Compound  Space group  Case  Method  Remark  Result
amorphous In-Ga oxide (In:Ga = 2:1)  -  Ga atom (bonded to 5 O at 1.92 to 1.98 Å), defect-free, quenched sample 8  r2SCAN with semicore states  such values missed their lab check; a learned potential made the glass  quadrupole coupling C_Q of ⁷¹Ga 22.3 MHz
α-Ge  -  complex formed by S on a lattice site and N on a lattice site, ground-state structure at each charge state q  r²SCAN  -  relaxation volume (charge +1, Fermi level at the valence band top) -17.9 Å³; relaxation volume (charge +1, Fermi level at the conduction band bottom) -10.5 Å³; slope of the formation energy with tensile biaxial strain in the (001) plane (charge +1, Fermi level at the valence band top) 104 meV/%; slope of the formation energy with tensile strain under uniaxial stress along [110] (charge +1, Fermi level at the valence band top, minimum over orientations) -24 meV/%; slope of the formation energy with tensile strain under uniaxial stress along [110] (charge +1, Fermi level at the valence band top, maximum over orientations) 127 meV/%
bare NiSi(010), in the setting Pnma, whose b is the shortest axis  -  C atom (bonded to H, O and 2 C; one of 4 alike) of intact adsorbed Ti(OiPr)4, coverage 0.44 per nm²  RPBE ΔSCF on r2SCAN+rVV10 geometries  its lab check passed, but had no case like this; the thin slab distorts; the surface is metastable, as it has a lower form; partly dissociated, with a bond stretched by over 18%  core-level C 1s binding energy (from the Fermi level, calibrated to one measured line) 286.62 eV
a-In–Ga–Zn–O with cation ratio In:Ga:Zn = 3:2:1  -  O atom (bonded to 3 In at 2.04 to 2.12 Å), melt-quench model no. 5, without defects  r2SCAN with semicore states  such values missed their lab check; a learned potential made the glass  quadrupole coupling C_Q of ¹⁷O 4.76 MHz
a-In–Ga–Zn–O with cation ratio In:Ga:Zn = 3:1:2  -  In atom (bonded to 6 O; 3.83 Å from the defect) at an O vacancy holding one H (charge -1; as H on metal; the missing O was bonded to 1 In and 2 Zn; nearest metals Zn at 1.8 Å, In at 1.9 Å, Zn at 1.9 Å, In at 3.1 Å and Ga at 3.5 Å)  LAK on r2SCAN geometries  such values missed their lab check, which had only other elements; a learned potential made the glass; it may ionize in a larger cell; metals trap two of the electrons, and in HSE06 such forms are almost never as stable as charge +1  quadrupole coupling C_Q of ¹¹⁵In -201 MHz
α-Al2O3  R-3c  La on Al's site next to Y on Al's site, in its lowest form at each charge  HSE  the supercell may bias an open shell's anisotropy; not checked against measurements  change in formation energy at a hydrostatic volume change of -1.5% (charge +2, Fermi level at the valence band top) 752 meV; change in formation energy at a hydrostatic volume change of +1.5% (charge +2, Fermi level at the valence band top) -740 meV; change in formation energy at -2% biaxial strain in the (001) plane (charge +2, Fermi level at the valence band top) 2137 meV; change in formation energy at +2% biaxial strain in the (001) plane (charge +2, Fermi level at the valence band top) -1613 meV; change in formation energy at -1% strain under uniaxial stress along [100] in the most favourable orientation (charge +2, Fermi level at the valence band top) 316 meV; change in formation energy at +1% strain under uniaxial stress along [100] in the most favourable orientation (charge +2, Fermi level at the valence band top) -321 meV
aqueous cleavage of the Si-O bond of Si(CH3)2(OH)-OH (a cluster model of a low-k organosilicate) by OH⁻  -  plus 3 explicit H2O, etchant conc. 1 M, proceeding associatively  PBE0-D3(BJ)/SMD//B3LYP-D4  this method missed its lab check  Gibbs energy of the reactant complex relative to the separated reactants (25 °C) 0.9 kJ/mol; Gibbs energy of the first transition state relative to the separated reactants (Si-O forms, 25 °C) 67.8 kJ/mol; Gibbs energy of the intermediate relative to the separated reactants (adduct, 25 °C) 63.8 kJ/mol; Gibbs energy of the second transition state relative to the separated reactants (Si-O breaks, 25 °C) 67.9 kJ/mol; Gibbs energy of the product complex relative to the separated reactants (25 °C) -2.3 kJ/mol
bare TiN(100)  -  surface Ti atom (bonded to 5 N, and to N of the adsorbate; 0.2 Å above the adsorbate-free surface's top heavy atom) beside the adsorbed product of the step NH3 → NH2* + H* (NH3 dissociates at a bond to H), coverage 0.86 per nm²  r2SCAN+rVV10  the program warned about the relaxation's electronic state; the product may have lower forms  shortest bond length Ti-N 2.13 Å; longest bond length Ti-N 2.36 Å; bond length Ti-N (to the adsorbate) 1.91 Å
freestanding Hf0.5Zr0.5O2 membrane with (011) faces and 8 cation layers, derived from the polar oIII polymorph (Pca2_1)  -  polar axis along [001], Hf and Zr ordered in alternate layers, 1×2 supercell, F⁻ adsorbates (positive face) paired with substitutional F_O (negative face), 1 of each per 75 Å²  r2SCAN+rVV10  not checked against measurements; the bare film is only metastable  change in ionisation energy from the bare film (from the bulk band edge, mean of both faces) 1.14 eV
ZrO2(-111) (monoclinic, clean surface)  -  ordered monolayer of the carboxylic acid C12H24O3 (R-COOH → RCOO* + H*, R = 11-hydroxyundecyl, H* on a surface anion), 1-molecule cell, 2.25 molecules/nm²  rev-vdW-DF2  not checked against measurements  reaction energy per molecule (from the uncoated surface and the gas, negative if favourable) -3.14 eV; reaction energy per area (from the uncoated surface and the gas, negative if favourable) -7.1 eV/nm²
Ti3AlC(001)/amorphous HfO2/Ti3AlC(001)  -  Al atom (bonded to 8 Ti at 2.69 to 3.12 Å, 1 Hf at 2.79 Å and 1 La at 3.18 Å; bonded to the added La; in the electrode's outer plane) at La on Hf's site (2.7 Å into the amorphous HfO2 from the electrode's outer plane) in a stack  LAK ΔSCF on r2SCAN geometries  atoms' shifts narrowly missed their lab check; one small model of the interface; the stack's own moments are left out  core-level Al 2p binding energy (from the Fermi level, calibrated to one measured line) 71.56 eV
W replacing Ru at the coincidence heterointerface of RuAl(110) and the N-terminated (111) face of TiN  -  one solute atom per 1.64 nm², with TiN strained 1.7% and -1.2% to fit a 13:21 surface-cell match at 11.3° rotation  GGA-PBEsol  the same calculation in r2SCAN missed its lab check; an idealized interface, with no sites tried inside the TiN  Rice-Wang change in the work of separation per solute atom (negative if embrittling) (solute on the RuAl fracture surface) 0.48 eV
zinc blende GaP  -  complex formed by a S-for-P substitution and a S-for-P substitution, charge +1, spin 1/2, about C2v symmetry, nucleus: Ga with 2 P at 2.39 to 2.40 Å and 2 S at 2.53 Å, with the most spin  HSE  this charge is never the stable one; the isotropic part lacks core polarization  isotropic ⁶⁹Ga hyperfine coupling a 3665 MHz; axial ⁶⁹Ga hyperfine coupling b (A∥ = a + 2b) 34.9 MHz
a-TiSi2O6  -  one NH3 molecule, at one cell's bottleneck, in a ring of 1 Ti, 5 Si and 6 O atoms, centred 1.66 Å from the nearest atom of the undisturbed glass, closest contact H to O 1.76 Å, at the transition state  r2SCAN+rVV10  a learned potential made the glass; one of the path's saddles is unconfirmed, so the barrier may be too low; a lower path may be missing  Bader charge of the molecule 0.09 e; longest bond length in the molecule 1.022 Å; largest displacement of an atom of the glass 0.87 Å; strain energy of the glass 1.41 eV
sublimation In2(mmp)2(Me)4(s) → In2(mmp)2(Me)4(g)  -  molecular crystal in the P21/c structure, primitive cell of 2 formula units  rev-vdW-DF2  this method missed its lab check on differences between like compounds  change in zero-point energy on sublimation -3.0 kJ/mol
monoclinic HfO2  -  complex formed by a S-for-O substitution and a N-for-O substitution, charge 0, spin 1/2, on the O site with 4 Hf at a mean 2.20 Å and the O site with 3 Hf at a mean 2.08 Å, about C1 symmetry, nucleus: N with 4 Hf at 2.14 to 2.33 Å, part of the defect and with the most spin  r2SCAN on HSE06 geometries  this charge is never the stable one; in a test radical the isotropic part was over 25% off the all-electron value  isotropic ¹⁴N hyperfine coupling a 44.0 MHz; axial ¹⁴N hyperfine coupling b (A∥ = a + 2b) 21.7 MHz
N2H4(ads) on Rh(211) with an initial EtCp coverage of 1.7 per nm²  -  lateral cell area: 1.78 nm²  r2SCAN+rVV10//rev-vdW-DF2  the same calculation in rev-vdW-DF2 missed its lab check on clean surfaces; the slab's lower magnetic state isn't used; the clean surface's cell may differ in width  change in adsorption energy from the clean surface (positive if weaker) 0.34 eV
CH4 adsorbed on GaN(0001) with 3/4 ML Cl (three Cl per four top Ga atoms)  -  0.95 intact molecules per nm²  r2SCAN+rVV10  not checked against measurements; the slab has an unscreened polarization field  adsorption energy (negative if bound) -0.12 eV
Ta5N6  P63/mcm, #193  interstitial Ru  r²SCAN  -  Bader charge of Ru 0.83 e; magnetic moment of Ru 0 μB; relaxation volume 6.6 Å³; shortest Ru-N distance 2.11 Å
Si–O bond hydrolysis of SiH2(SiH3)–OH (Si cluster model) in water  -  associative pathway in pure water, 3 extra explicit H2O  ωB97M-V/SMD//B3LYP-D4  this method missed its lab check  Gibbs energy barrier at 25 °C (largest rise from the reactants or any minimum reached first) 95.7 kJ/mol; log10 of the Eyring rate per bond in s⁻¹ (25 °C, in pure water) -4.0
the reaction NH3* + O* → NH2* + OH* on Al-terminated NiAl(100)  -  -  harmonic transition-state theory on r2SCAN+rVV10//rev-vdW-DF2  the same calculation in rev-vdW-DF2 missed its lab check on barriers; a lower minimum lies just before the saddle  log10 of the forward rate constant in s⁻¹ (200 °C, per site at unit coverages) 13.0; log10 of the forward rate constant in s⁻¹ (300 °C, per site at unit coverages) 13.1; log10 of the forward rate constant in s⁻¹ (400 °C, per site at unit coverages) 13.0
(110) surface of MgF2  -  reaction Mg* + 2 F* + CH3SH(g) → Mg vacancy + MgF(SCH3)(g) + HF(g) at a top Mg atom (originally bonded to 5 F), A = 1.58 nm² per surface cell  rev-vdW-DF2//r2SCAN+rVV10  r2SCAN+rVV10 missed its lab check on which materials etch  overall reaction energy per atom removed 6.13 eV
cubic Sc2O3  -  B-for-O substitution, atoms exchanged with reservoirs of the pure elements  HSE  an unsure finite-size correction; not checked against measurements  formation energy with Fermi level in mid gap 5.12 eV; most stable charge with Fermi level in mid gap 5 e; formation energy with Fermi level at valence band top (charge +5) -9.16 eV
ZrO2 in the polar orthorhombic phase (space group Pca2_1, No. 29) with uncompensated V_O on 3.12% of O sites  -  (001) film, in-plane strain 0% (biaxial), Zr32O62 cell, uniform P → −P path via the tetragonal structure  r2SCAN+rVV10  -  mean travel of the anions relative to the cations 0.614 Å; effective charge of an anion over its travel -1.98 e
a-As2Se3  -  one triplet O2 molecule, closest guest–host pair O···As at 2.91 Å, in one cell's bottleneck centred 1.57 Å from the nearest atom of the glass without the guest  r2SCAN on r2SCAN+rVV10 geometries  not checked against measurements; a learned potential made the glass; the search can miss sites where the gas takes an electron or reacts; one of the path's saddles is unconfirmed, so the barrier may be too low  barrier to permeation (highest point of the easiest path through the glass, relative to the free gas) 0.81 eV; barrier to diffusion (highest point of the easiest path through the glass, relative to the lowest site) 0.83 eV
wurtzite AlN  P63mc  Ti on Al's site next to interstitial H, charge -2, spin 1, about Cs symmetry, nucleus: H with 1 Ti at 1.76 Å and 2 Al at 1.78 Å, part of the defect, 1.76 Å from the atom with the most spin  HSE  -  principal ¹H hyperfine value (smallest in size) 1.71 MHz; principal ¹H hyperfine value (middle in size) -26.5 MHz; principal ¹H hyperfine value (largest in size) -26.5 MHz
chd adsorbed on Ru(0001) precovered with 1.3 cod per nm²  -  1.59 nm² cell, chd: 1,3-cyclohexadiene, cod: 1,5-cyclooctadiene  rev-vdW-DF2  this method missed its lab check on clean surfaces; an adsorbed state may be short-lived; the clean surface's cell may differ in width  change in adsorption energy from the clean surface (positive if weaker) 0.43 eV
MoCl5 on mono-F-terminated Si(100)-(2×1), both dimer atoms carrying one F each  -  0.85 intact molecules per nm²  rev-vdW-DF2//r2SCAN+rVV10  not checked against measurements; at best metastable, as a reacted form is lower in r2SCAN+rVV10  adsorption energy (negative if bound) -0.53 eV
cleavage of the Si–Ge bond by aqueous HF2⁻ in the SiHF2-GeH3 cluster model of SiGe  -  plus 3 explicit H2O, etchant conc. 1 M, proceeding associatively  LC-ωPBE-D3(BJ)/SMD//B3LYP-D4  this method missed its lab check  Gibbs energy of the first transition state relative to the separated reactants (Si-F forms, 25 °C) 24.0 kJ/mol
B diffusion along the coincidence interface of W(001) with TiN(001)  -  matched at 8:9 surface cells, rotated by 45°, TiN strained by -0.2% and -0.2%  r²SCAN  this method missed its lab check; an idealized interface  migration barrier of the interstitial B (along [010]) 3.23 eV; migration barrier of the interstitial B (along [-100]) 3.23 eV
tetragonal (P42/nmc) HfO2 with Se on 3.12% of the anion sites  -  stress-free, Hf32O62Se2 cell  r²SCAN  the same calculation in r2SCAN+rVV10 missed its lab check; the tetragonal cell is distorted, and is tetragonal only on average  energy relative to the polar Pca21 phase 33.2 meV per formula unit
zinc blende Si0.5Ge0.5  F-43m, #216  complex formed by interstitial O and a B-for-Si substitution, an ordered alloy, charge -1, C1 but nearly Cs symmetry, atom: the defect's O, with 1 Si and 1 Ge as neighbours  r²SCAN  the structure may be metastable in r2SCAN  bond angle Si-O-Ge 147 degrees